Compound	Space group	System	Method	Result
PbAl₂SnO₆	P4/mmm, #123	-	MACE-MPA-0 (machine-learned potential)	elastic constant C44 47.89 GPa; Poisson's ratio (Hill average) 0.362; longitudinal speed of sound in a polycrystal 5.724 km/s; transverse speed of sound in a polycrystal 2.665 km/s; elastic Debye temperature 401.5 K
Sn5SSe4	R-3m	-	PET-OMat-S (machine-learned potential)	elastic constant C44 39.27 GPa
AuZnGa	F-43m	-	r2SCAN meta-GGA	elastic constant C44 16.11 GPa; Poisson's ratio (Hill average) 0.447; longitudinal speed of sound in a polycrystal 3.330 km/s; transverse speed of sound in a polycrystal 1.036 km/s; elastic Debye temperature 133.1 K
CuTlF4	R-3m	-	SevenNet-l3i5 (machine-learned potential)	elastic constant C44 28.90 GPa; Poisson's ratio (Hill average) 0.414; longitudinal speed of sound in a polycrystal 3.428 km/s; transverse speed of sound in a polycrystal 1.313 km/s; elastic Debye temperature 184.3 K
Mo₃SnS₈	P6̄m2, #187	-	PBE+D3(BJ)	elastic constant C44 11.37 GPa
Sc₃La	Fm3̄m, #225	-	DFT (PBE)	elastic constant C44 42.21 GPa; Poisson's ratio (Hill average) 0.334
Sn3Ge2C9	R3m	-	PET-OMat-S (machine-learned potential)	elastic constant C44 14.53 GPa
BaYAs	I4/mmm, #139	-	SevenNet-l3i5 (machine-learned potential)	elastic constant C44 13.80 GPa
LiAlSe₂	R3̄m, #166	-	PET-OMat-S (machine-learned potential)	elastic constant C44 17.77 GPa; Poisson's ratio (Hill average) 0.249; longitudinal speed of sound in a polycrystal 4.542 km/s; transverse speed of sound in a polycrystal 2.625 km/s; elastic Debye temperature 324.7 K
YV₃O₆	R3, #146	-	PET-OMat-S (machine-learned potential)	elastic constant C44 54.18 GPa
VZrC₂	P4/mmm, #123	-	MACE-MPA-0 (machine-learned potential)	elastic constant C44 126.9 GPa; Poisson's ratio (Hill average) 0.243; longitudinal speed of sound in a polycrystal 8.493 km/s; transverse speed of sound in a polycrystal 4.950 km/s; elastic Debye temperature 731.8 K
BaCd₂P₂	P3̄m1, #164	on the lattice of BaCd2As2	PET-OMat-S (machine-learned potential)	elastic constant C44 23.32 GPa